DFT results

With r2SCAN, we obtain for an added copper atom in amorphous SiOₓ at x = 1.75 (net charge 0, mean of per-cell minimum-energy sites) (remark: the glass is a bond-switching model) a net magnetic moment (spin) of 1 μ_B.
Calculations on the reaction CH2CH* → CH2* + CH* on Si-terminated tetragonal WSi2(112) with rev-vdW-DF2 (remark: not checked against measurements; the surface itself rearranges) yield a surface reaction energy ΔE, each adsorbate in its own cell of -0.34 eV.